| Formula | Symmetry | Case | Functional | Remark | Result |
|---|---|---|---|---|---|
| Cu$_{2}$HgSnS$_{2}$Te$_{2}$ | Fmm2, no. 42 | Hg-site Zn (Zn$_{\mathrm{Hg}}$), 1 in 4 | hybrid DFT (HSE06) | - | substitution energy E$_{sub}$ -0.89 eV |
| CaGe$_{2}$O$_{5}$ | P$\bar{1}$, no. 2 | Ge-site W (W$_{\mathrm{Ge}}$) (site 2 of 3), 1 in 12 | DD-r²SCANH | doubtful | calculated widest band gap in the vicinity of the Fermi level 3.043 eV |
| Ti$_{2}$Ni$_{2}$GeSi | Pmc2$_{1}$, no. 26 | - | DFT (r2SCAN) | - | electronic density of states near the Fermi level (within about 0.4 eV) 0.484 states/eV per atom |
| Cu2ZnIn2S5 | P1 | Tl substituting for In (site 1 of 2), 1 in 8 | AM05 | - | calculated occupied-unoccupied gap 0.000 eV |
| RhPd$_{8}$ | I4/mmm, no. 139 | neutral Rh-on-Pd antisite defect (Rh$_{\mathrm{Pd}}$) (next to 10 Pd and 2 Rh), 27-atom cell | r²SCAN+SOC | - | electronic density of states near the Fermi level (within about 0.4 eV) 1.723 states/eV per atom |
| BaInTeO$_{6}$ | P312, no. 149 | (11$\bar{2}$0) face, 8.2 Å film | DFT (r2SCAN) | - | electronic density of states near the Fermi level (within about 0.2 eV) 1.026 states/eV per atom |
| Au3In3BiSb2 | P3m1 | (11-20) surface, 6.9 Å film | DFT-PBEsol | doubtful | electronic density of states near the Fermi level (within about 0.2 eV) 0.255 states/eV per atom |
| Tl$_{4}$Cr$_{2}$F$_{2}$ICl$_{5}$ | C2/m, no. 12 | - | hybrid DFT (HSE06) | doubtful | calculated electronic band gap 1.02 eV |
| SrZnGa2Sn | Imm2 | (100) surface, 8.9 Å film | rMS-RPBEl | - | WF 3.69 eV |
| triclinic Sr$_{2}$MgMoO$_{6}$ | - | O-site H (H$_{\mathrm{O}}$) (site 1 of 3), 1 in 24 | DFT-PBEsol | - | unit-cell edge length a 5.535 Å; b 5.533 Å; c-axis lattice parameter 5.577 Å; average distance from the impurity site to the 2 nearest atoms 2.045 Å; ΔV$_{atom}$/V$_{atom}$ 0.059 % |
| AsS$_{2}$ | P2$_{1}$, no. 4 | S-site Co (Co$_{\mathrm{S}}$) (site 3 of 8), 1 in 16 | DFT (r2SCAN) | - | net magnetic moment of the simulation cell (spin only) 1 μ_B; highest spin magnetic moment among all atomic sites 1.306 μ_B |
| GaAlNAs | Pmn21 | - | DFT (LDA) | - | electronic density of states near the Fermi level (within about 0.2 eV) 0.075 states/eV per atom |